DFT (PBEsol) gives monoclinic Ca4HfO8Pt in P2/m a CBM effective mass of 1.31 m_e.
optB88-vdW gives a freestanding sheet of monoclinic BiInS in C2/m (thickness of 3 layers) a CBM effective mass of 0.16 m_e.
hybrid DFT (HSE06) gives tetragonal ordered LiBr0.5I0.5 in I-42d a CBM effective mass of 0.37 m_e.
DFT (r2SCAN) predicts that Cs2KMoBr4Cl2 in I4/mmm (remark: doubtful) has a CBM effective mass of 1.79 m_e.
r2SCAN+rVV10 gives a sheet of MnS2O6F2 in P-3 (3 layers) (remark: doubtful) a CBM effective mass of 8.01 m_e.
r2SCAN+D3(BJ) predicts that HfPt2S2Se4 in C2/m (remark: doubtful) has a CBM effective mass of 0.74 m_e.
AM05 gives monoclinic ordered Mg0.5Zn0.25Hg0.25Te in Pm a CBM effective mass of 0.11 m_e.
rVV10 gives a freestanding sheet of monoclinic ordered HfS1.5Se0.5 in Pm (thickness of 2 layers) (remark: doubtful) a CBM effective mass of 0.44 m_e.
DFT (r2SCAN) gives NbVO5 in P4/nmm (remark: doubtful) a CBM effective mass of 0.98 m_e.
HLE16 predicts that tetragonal CaF4Mg in P4/mmm has a CBM effective mass of 0.86 m_e.
DFT (PBEsol) gives monoclinic ordered H3In0.5Ga0.5NF3 in Cm a CBM effective mass of 0.55 m_e.
DFT (PBEsol) gives monoclinic F5InZr in Cm (remark: doubtful) a CBM effective mass of 2.63 m_e.
PBEsol+D3(BJ) predicts that monoclinic ordered Mg0.25Hg0.25Zn0.25Cd0.25S in Cm has a CBM effective mass of 0.12 m_e.
DFT (PBEsol) predicts that tetragonal Al2InNP2 in I-4m2 has a CBM effective mass of 0.08 m_e.
hybrid DFT (HSE06) gives trigonal LiRhSe2 in P-3m1 (remark: doubtful) a CBM effective mass of 0.49 m_e.
DFT (r2SCAN) predicts that Zn4HgSeTe4 in P1 has a CBM effective mass of 0.09 m_e.
DFT (PBEsol) predicts that trigonal Fr2I6Th in P-3m1 (remark: doubtful) has a CBM effective mass of 1.64 m_e.
DFT (PBEsol) predicts that Fr2Te3 in Cmc21 has a CBM effective mass of 0.46 m_e.
LMBJ gives ZnCdSi2As4 in I-4 a CBM effective mass of 0.13 m_e.
GLLB-SC predicts that ReSeTe in P-1 has a CBM effective mass of 2.03 m_e.
r2SCAN+rVV10 predicts that CaMnF6 in C2/m (remark: doubtful) has a CBM effective mass of 2.64 m_e.
DFT (PBEsol) gives orthorhombic BBaF5 in Amm2 a CBM effective mass of 0.54 m_e.
PBEsol+D3(BJ) gives LiAgIn4Se6I2 in P1 a CBM effective mass of 0.16 m_e.
hybrid DFT (HSE06) gives orthorhombic ordered Cd0.25Hg0.75S0.5Se0.5 in Amm2 a CBM effective mass of 0.04 m_e.